## Ca1 Ge3 Rh6 Sb1 (P-6m2, No. 187)
derived from VASP (r2SCAN) and from the RPA on formation and cohesion (on r2SCAN's orbitals) results
absolute difference between the RPA and DFT formation energies: 0.039 eV atom⁻¹